Computed values

ilmenite cadmium metastannate (R-3), +0.75% [11-20] uniaxial strain by r²SCAN -> εs 12
Lu2AsPO8 (I-4m2) by PBEsol -> εs 10
Y2SeH4 (R-3m), using the Y2SH4 cell parameters by PBEsol (remark: doubtful) -> εs 16
Cu2GaBTe4 (I-4), -0.5% [100] uniaxial strain by PBEsol (remark: doubtful) -> εs 14
Rb2Li2Cd2SeS3 (C2) by PBEsol -> εs 11
Rb4H4TeS3 (P1), using the K4H4TeS3 cell parameters by PBEsol (remark: doubtful) -> εs 7
CdZn7Se2Te6 (Pmm2), +1.6% biaxial strain in the (010) plane by r²SCAN -> εs 11
lithium hexafluorotitanate (P-31m), shear strain of +2.25% between the [0001] and [1-100] directions by PBEsol -> εs 12